{"compound": "Th2Cu2Au", "space_group": "P4/mbm", "method": "r²SCAN", "calculated bandgap energy [eV]": 0.00}
{"compound": "monoclinic C3Cr2Hf2", "space_group": "C2/m", "system": "non-spin-polarized", "method": "r²SCAN", "calculated bandgap energy [eV]": 0.00}
{"compound": "monoclinic Nb25S48", "space_group": "Cm", "method": "r2SCAN+rVV10", "calculated bandgap energy [eV]": 0.00}
{"compound": "monoclinic CaO8Zn7", "space_group": "Cm", "method": "HSE06", "calculated bandgap energy [eV]": 2.79}
{"compound": "CuSn12Si16As3", "space_group": "P1", "method": "HSE06", "calculated bandgap energy [eV]": 0.21}
{"compound": "cubic Na3SbSe4", "space_group": "I-43m", "method": "HSE06", "calculated bandgap energy [eV]": 1.92}
{"compound": "Sr3WO6", "space_group": "Cc", "method": "DD-r2SCANH with spin-orbit coupling", "calculated bandgap energy [eV]": 5.68}
{"compound": "orthorhombic Ni3Rh2", "space_group": "Immm", "method": "r²SCAN", "calculated bandgap energy [eV]": 0.00}
{"compound": "tetragonal Li2MgN2Zn", "space_group": "P-4m2", "method": "HSE06", "calculated bandgap energy [eV]": 2.78}
{"compound": "monoclinic BaLiPb11", "space_group": "C2/m", "method": "r2SCAN+rVV10", "calculated bandgap energy [eV]": 0.00}
{"compound": "triclinic InPO4·H2O", "space_group": "P-1", "method": "HSE06", "calculated bandgap energy [eV]": 5.53}
{"compound": "triclinic Ca7O48SbSi8Te8", "space_group": "P1", "method": "r2SCANh", "calculated bandgap energy [eV]": 1.53}